First-principles data

* cobalt zinc boride (Co<sub>3</sub>Zn<sub>2</sub>B<sub>2</sub>) in Cmmm, orthorhombic, in the Co<sub>3</sub>Al<sub>2</sub>B<sub>2</sub> lattice: r2SCAN magnetization M 0.46 μ_B/atom
* Mg<sub>3</sub>Y<sub>2</sub>LuN<sub>3</sub>O<sub>3</sub> in C2/m, monoclinic, in the Mg<sub>3</sub>LuSc<sub>2</sub>N<sub>3</sub>O<sub>3</sub> lattice: PBEsol elastic Debye temperature θ<sub>D</sub> 726.9 K